Within r2SCAN, a scandium-on-aluminum substitution (Sc_Al) in Al8SbAs7 (F-43m) (site 16e of an ordered alloy, 4 As neighbours, ⟨d⟩ = 2.48 Å) is found to have a distance between Sc and its nearest neighbor As in the 0 charge state of 2.62 Å and an off-center distance of the Sc dopant, charge state 0 of 0.04 Å.

Within rev-vdW-DF2, CC(O)CHC(CF)O on Al/Cu-terminated η2-CuAl(001) (axis setting b < c < a) (remark: this method missed its lab check; the surface itself rearranges; some starts fell apart, so it may be short-lived) is found to have a formation energy with CH4(g), H2O(g), HF(g) and H2(g) as reference species of 7.02 eV.

Within G0W0@ωB97X-D3(BJ)//ωB97X-D3(BJ), gaseous Mo(tBu)F5 (name: (tert-butyl)pentafluoromolybdenum) (remark: not checked against measurements) is found to have a binding energy of occupied level 13 counted down from the HOMO, degenerate levels counted once of 17.0 eV, a binding energy of occupied level 14 counted down from the HOMO, degenerate levels counted once of 17.2 eV, a binding energy of occupied level 15 counted down from the HOMO, degenerate levels counted once of 17.8 eV, a binding energy of occupied level 16 counted down from the HOMO, degenerate levels counted once of 19.0 eV, a binding energy of occupied level 17 counted down from the HOMO, degenerate levels counted once of 23.1 eV and a binding energy of occupied level 18 counted down from the HOMO, degenerate levels counted once of 26.2 eV.

the oxidative addition reaction MoCl4 + Cl2 → MoCl6 in the gas phase was studied in r²SCAN-D4//ωB97X-D3(BJ) (remark: the same calculation in ωB97M-V missed its lab check on activation energies), where its activation enthalpy at 298 K relative to the separated reactants on the triplet surface equals 29.7 kJ/mol.

Si on C's site next to a vacancy of C in C (Fd-3m) (charge 0, spin 1, about D3d symmetry, nucleus: C with 4 C at 1.54 to 1.56 Å, 1.54 Å from the atom with the most spin, mean of 6 alike) was studied in r²SCAN on HSE06 geometries (remark: in a test radical the isotropic part was over 25% off the all-electron value), where its isotropic HFCC for ¹³C equals -3.76 MHz and its dipolar part of the ¹³C hyperfine interaction, (A∥ − A_iso)/2 equals 0.46 MHz.

The reaction Ge-Se + H2S → Ge-SH + H-Se of one molecule with one Ge-Se bond in amorphous GeSe2 (mean over 3 typical bonds) was studied in r²SCAN+rVV10 (remark: this method missed its lab check on reaction energies; a learned potential made the glass; at some sites it includes a lasting rearrangement of the glass), where its energy of the product minus that of the free molecule plus the empty glass equals 0.49 eV.

Within LAK on r²SCAN geometries, an O atom (bonded to 1 In and 2 Ga; 3.66 Å from the defect) at an O vacancy (charge 0; the missing O was bonded to 1 In and 2 Ga; nearest metals Ga at 1.6 Å, Ga at 2.1 Å, In at 2.2 Å, Ga at 3.0 Å and Ga at 3.3 Å) in non-crystalline In-Ga oxide of metal composition In:Ga = 1:5 (remark: such values missed their lab check; a learned potential made the glass) is found to have a C_Q(¹⁷O) of 4.95 MHz.

Within r²SCAN+rVV10, ZrCp(NMe2)3 adsorbed on the bare Pd(111) surface (molecular adsorption, coverage 0.95 nm⁻²) is found to have an adsorption-induced deformation energy of the surface of 0.44 eV, an adsorbate strain energy (distortion/interaction analysis) of 1.37 eV, an interaction energy between the deformed adsorbate and the deformed surface of -5.08 eV and an adsorption energy contribution from nonlocal vdW correlation of -1.45 eV.

Within r²SCAN ΔSCF on r²SCAN+rVV10 geometries, a surface Si atom (bonded to 3 O, and to O of the adsorbate; 1.9 Å below the adsorbate-free surface's top heavy atom) beside reacted CF3COOH (inserted into a surface Si-N bond) on amorphous Si2N2O terminated with 1.7 NH2, 3.4 OH and 3.4 NH per nm² (adsorbed at a surface density of 0.85 × 10¹⁴ per cm²) (remark: its lab check passed, but had no case like this; one small patch, and a learned potential made the glass; the surface is metastable, as it has a lower form; other products may be lower) is found to have a Si 2p3/2 binding energy (referenced to the vacuum level of the adsorbate-free surface, calibrated to one measured line) of 107.51 eV, a Si 2p3/2 core-level shift with respect to the substrate line of 0.84 eV, an initial-state contribution to the Si 2p3/2 core-level shift relative to the substrate peak of 0.40 eV and a final-state term of ΔEB(Si 2p3/2) relative to the substrate peak of 0.44 eV.

Within r2SCAN, a Ga atom (neighbours O at 1.84, 1.87 and 1.92 Å; H at 1.54 Å; nearest metal Ga at 3.06 Å; 1.54 Å from the defect) at an O vacancy holding two H (charge 0; as two H on metals; the missing O was bonded to 1 Ga and 3 Zn; nearest metals Zn at 2.0 Å, Ga at 2.2 Å, Zn at 2.3 Å, Zn at 2.3 Å and Ga at 3.3 Å) in non-crystalline Ga-Zn oxide of metal composition Ga:Zn = 1:2 (remark: such values missed their lab check; a learned potential made the glass) is found to have a quadrupole interaction constant C_Q of the ⁷¹Ga nucleus of -20.7 MHz and an EFG asymmetry parameter η of 0.68.

Within r2SCAN, interstitial-type O defect near the boundary of non-crystalline HfO2 on non-crystalline SiO2 (3.4 Å from interface 2 in a-HfO2, bonded to 2 O for q = +2 and to 4 Hf for q = -2) (remark: one site in one model; one charge is only metastable; the glass itself may hold the carrier; its depth differs with its charge; the same calculation in HSE06 missed its lab check) is found to have a (+1/0) charge transition level above the a-HfO2 VBM of -0.64 eV.

C on O's site next to Y on Zr's site in HfZrO4 (Pc) (polar orthorhombic phase, Hf and Zr in alternate (001) planes, charge +2, spin 1/2, on the O site with 2 Hf and 2 Zr at a mean 2.19 Å, about C1 symmetry, nucleus: O with 1 Zr at 2.09 Å, 2 Hf at 2.11 to 2.29 Å and 1 Y at 2.35 Å, 2.77 Å from the atom with the most spin) was studied in PBEsol on HSE06 geometries, where its ¹⁷O A_iso equals -11.6 MHz, its A_dip(¹⁷O) (A∥ = A_iso + 2A_dip) equals -5.32 MHz, its e²qQ/h for ¹⁷O equals -1.26 MHz and its Voronoi atomic spin population ρ equals 0.038 electrons.

Within r²SCAN+rVV10, the reaction O-H* + Ge(OEt)4 → O-Ge(OEt)3* + EtOH (first ligand exchange) on hydroxylated α-cristobalite SiO2(101) (single silanols, 4.9 OH/nm²) (1.63 nm² surface cell) is found to have a vacuum-aligned highest occupied eigenvalue of the slab in the final state without any gas-phase product of -7.06 eV, a lowest unoccupied eigenvalue of the final-state slab (E_vac = 0, any gas-phase product removed) of -1.18 eV and an outward dipole moment change Δμ per cell after the reaction step, relative to the surface before it, excluding any gas-phase product of 0.52 e Å.

Within binary-encounter-Bethe (BEB) theory on G0W0 levels//ωB97X-D3(BJ), gaseous Ti(CF3)4 (name: tetrakis(trifluoromethyl)titanium) (remark: not checked against measurements) is found to have a total ionisation cross section σ_ion for 15 eV electrons of 0.562 Å², a total ionisation cross section σ_ion for 20 eV electrons of 2.88 Å², a total ionisation cross section σ_ion for 30 eV electrons of 9.63 Å², a total ionisation cross section σ_ion for 50 eV electrons of 17.4 Å², a total ionisation cross section σ_ion for 70 eV electrons of 21.0 Å² and a total ionisation cross section σ_ion for 100 eV electrons of 22.8 Å².

Within rev-vdW-DF2, H2O2* dissociation to OOH* + H* on O/Mo(110) with 10.7 O atoms/nm² (1.12 nm² surface supercell) (remark: this method missed its lab check on clean surfaces' barriers; an adsorbed state may be short-lived; the layer has a lower arrangement that the search missed; only an estimate, as no saddle converged) is found to have an activation energy from the adsorbed reactant of 0.88 eV.

O-deficient, C-doped tetragonal HfO2 (P42/nmc) with 1.56% C on anion sites and 1.56% compensating vacancies on O sites (Hf32CO62 supercell, zero stress) was studied in r²SCAN+rVV10 (remark: not checked against measurements; the tetragonal cell is distorted, and is tetragonal only on average), where its shortest axis of the pseudocubic unit cell equals 5.062 Å, its intermediate pseudo-cubic cell parameter equals 5.089 Å and its largest pseudocubic lattice parameter equals 5.159 Å.

An In atom (bonded to 5 O; 3.64 Å from the defect) at an O vacancy with one H 2.4 Å away (charge -1; as H on metal; the missing O was bonded to 1 In and 2 Ga; the metals nearest to the vacant site are Ga at 1.3 Å, In at 1.9 Å, Ga at 2.2 Å, Ga at 3.6 Å and In at 3.6 Å) in non-crystalline In-Ga oxide of metal composition In:Ga = 1:1 was studied in r2SCAN (remark: not checked against measurements; a learned potential made the glass; metals trap two of the electrons, and in HSE06 such forms are almost never as stable as charge +1; without the cell's charged background, about 0.2 eV higher per unit of positive charge; with the core hole its sign may differ), where its In 1s binding energy shift in the initial-state approximation, relative to the In mean in the pristine film equals 0.35 eV and its initial-state chemical shift of the In 1s XPS binding energy from the same atom's defect-free value equals -0.05 eV.

a Si vacancy near the interface of SiO2 on Si(001) (model 3) (2.1 Å into the Si from interface 1, at a site bonded to 4 Si) was studied in TASK (remark: one site in one model; the defect moves or rebonds away from this site; includes a wider rearrangement of the stack; its rebonding leaves an atom further out short of a bond; the same calculation in HSE06 missed its lab check), where its spacing of the (q/q−1) and (q+1/q) charge transition levels, U_eff = ε(q/q−1) − ε(q+1/q), at q = +1 equals 0.74 eV, its spacing of the (q/q−1) and (q+1/q) charge transition levels, U_eff = ε(q/q−1) − ε(q+1/q), at q = 0 equals 0.14 eV and its spacing of the (q/q−1) and (q+1/q) charge transition levels, U_eff = ε(q/q−1) − ε(q+1/q), at q = -1 equals 0.71 eV.

a 3-atom Fe cluster on TiN(111), with a full layer of O in the places of the next N was studied in r²SCAN+rVV10 (remark: an idealized termination; this method missed its lab check; reactions weren't searched for, so a lower one may exist), where its energy of the surface-bond-breaking configuration relative to the lowest-energy intact configuration equals -1.07 eV.

Within r2SCAN, B trapped at a vacancy of Mo in MoP (P-6m2) (B next to 3 P and 3 Mo) is found to have a closest B-P contact of 1.94 Å, a closest B-Mo contact of 2.40 Å, a d(B–nearest occupied ideal P site) of 1.84 Å and a B displacement from the center of the nearest Mo vacancy of 2.4 Å.

N2H4(a) → NH2NH(a) + H(a) on Ru(10-15) precovered with 1.2 2,4-dimethylpentadienyl/nm² (1.69 nm² cell, dmpd: 2,4-dimethylpentadienyl) was studied in harmonic transition-state theory on rev-vdW-DF2 (remark: this method missed its lab check on clean surfaces' barriers), where its log10 of the rate constant of the forward reaction in s⁻¹ at 200 °C equals 9.4, its log10 of the rate constant of the forward reaction in s⁻¹ at 300 °C equals 10.1, its log10 of the rate constant of the forward reaction in s⁻¹ at 400 °C equals 10.6 and its log10 of the backward rate constant in site⁻¹ s⁻¹ at 300 °C and unit coverages equals 3.5.

Within r²SCAN+rVV10, cation-deficient wurtzite Zn0.67Mg0.33O with 2.08% of cation sites vacant to compensate La on 4.17% of cation sites (cell and ions relaxed to zero stress, one Zn29Mg16La2O48 SQS cell, single ferroelectric domain) (remark: this method missed its lab check) is found to have a d33 of 18.8 pm/V, a d31 of -7.9 pm/V, a d15 of -11.0 pm/V and a d33,f of a substrate-clamped film along the c axis of 9.90 pm/V.

Ge,Ce-codoped polar orthorhombic Hf0.5Zr0.5O2 (Pca2₁) with 3.12% Ge and 3.12% Ce on the cation sites (zero stress, single Hf15Zr15GeCeO64 SQS, homogeneous polarization switching via Pbcm, O ions crossing the cation planes) was studied in PBEsol (remark: the same calculation in r2SCAN+rVV10 missed its lab check; real films switch at far lower fields), where its intrinsic coercive field from the maximum slope of the switching path, forward equals 14.9 MV/cm and its intrinsic coercive field from the maximum slope of the switching path, backward equals 15.7 MV/cm.

Within DD-PBE0 on HSE06 geometries, Ca on Ga's site next to Zr on Ga's site in β-Ga2O3 (C2/m) (charge +1, spin 1/2, on the Ga site with 6 O at a mean 2.00 Å and the Ga site with 6 O at a mean 2.00 Å, about C1 symmetry, nucleus: Ga with 4 O at 1.80 to 1.91 Å, 1.91 Å from the atom with the most spin) (remark: the isotropic part lacks core polarization) is found to have a ⁶⁹Ga isotropic hyperfine coupling of -72.6 MHz and a b(⁶⁹Ga) (axial hf term, A∥ = a + 2b) of 1.89 MHz.